Calculated properties

formula; space group; system; functional; ΔE_sub [eV]
Sr2ZnO3; Pnma; S substituting for O (site 1 of 3), 1 in 24; r2SCAN; 1.79